{"compound": "ZnAl2", "space_group": "P-3m1", "system": "(10-10) surface", "method": "r²SCAN", "γ_surf [J m-2]": 0.89}